Simulation summary

Calculations on rhombohedral Sb4Se3 (R-3m, #166) (+2% strain along the [1-100] axis, no transverse cell relaxation) with MACE-MPA-0+D3(BJ) (machine-learned potential) (remark: without LO-TO splitting) yield a highest Γ-point phonon frequency of 173 1/cm.
Calculations on monoclinic PbCO2Cl (C2/m, #12) ((010)-plane biaxial strain: +1%) with MACE-MPA-0 (machine-learned potential) yield an atomic volume of 18 Å3/atom.
Calculations on ZnIn2HfO6 (R3) with MACE-MPA-0 (machine-learned potential) yield a Hill shear modulus of 50.68 GPa, a Hill-averaged Young's modulus of 136.1 GPa, a C11 of 247.3 GPa, a C12 of 128.1 GPa, a C13 of 91.72 GPa and a C33 of 200.3 GPa.
With r2SCAN, we obtain for monoclinic B2Al2PAs3 (Cm, #8) a density of 3.889 g/cm^3, a mean distance to the closest neighbouring atom of 2.141 angstrom, an a of 13.85 angstrom, a b lattice parameter of 3.640 angstrom, a c-axis length of 6.303 angstrom and a β (conventional cell) of 117.1 degrees.
With HSE06, we obtain for cubic Fe2CoSn (F-43m, #216) (remark: doubtful: the run may have ended in a false, metastable or unconverged electronic or spin state) a softest optical mode frequency at q = 0 (negative if unstable) of -154.7 1/cm.
With r2SCAN, we obtain for monoclinic Sn2Si3Ge3 (Cm, #8) a formation energy of 0.1 eV/atom.
Calculations on kesterite CZTS (-4.5% strain along the [001] axis, no transverse cell relaxation) with B1WC yield a calculated band gap of 1.3 eV.
With HSE06, we obtain for tetragonal InGeGaTe3 (I4mm, #107) ((100)-plane biaxial strain: -1%) an atomic volume of 28 Å3/atom.
With PBEsol, we obtain for trigonal RbNaHgF6 (P312, #149) an atomic volume of 19 Å3/atom.
Calculations on orthorhombic Rb3NaH4Po4 (Imm2, #44) with HISS (remark: doubtful) yield a calculated minimum direct band gap of 0.944 eV.
With PBEsol+DMFT, we obtain for orthorhombic NbVWSi6 (Fmm2, #42) a largest lasting magnetic moment of any d shell in the paramagnetic regime of 0.182 μB, a max. instantaneous d moment of 1.841 μB and a ratio of the quasiparticle effective mass to the band mass of 1.125.
Calculations on tetragonal Au2AgZn (P4/mmm, #123) (external pressure of 4 GPa) with HISS yield a softest optical mode frequency at q = 0 (negative if unstable) of 70.40 1/cm.
Calculations on tetragonal SrMo2O4 (I41/amd, #141) with r2SCAN yield a conduction-band effective mass of 0.83 mₑ.
With PBEsol, we obtain for monoclinic Zn4Se3Te (Cm, #8) (remark: doubtful) a static dielectric constant ε0 of 11.
With PBEsol, we obtain for orthorhombic BaPtZn (Cmcm, #63) a near-Fermi-level density of states (DOS, window half-width ≈ 0.4 eV) of 0.457 states/eV per atom.
In the lab, unstrained AlP (F-43m) shows a thermal conductivity of 90 W/(m K) (300 K). In the lab, unstrained AlP (cubic, F-43m) shows a thermal conductivity of 92 W/(m K). In the lab, unstrained AlP (sphalerite, F-43m) shows a thermal conductivity of 92 W/(m K) (300 K). Calculations on zinc-blende AlP (F-43m) (+1.5% biaxial strain in the (111) plane) with PET-OMAD-S (machine-learned potential) yield a mean κ_lat (T = 300 K) of 81.01 W m⁻¹ K⁻¹, an in-plane (⊥ c) lattice thermal conductivity at room temperature of 79.71 W m⁻¹ K⁻¹, a κph ∥ c at room temperature of 83.60 W m⁻¹ K⁻¹ and a mean phonon thermal conductivity κph at room temperature, excluding phonon-isotope scattering of 81.01 W m⁻¹ K⁻¹.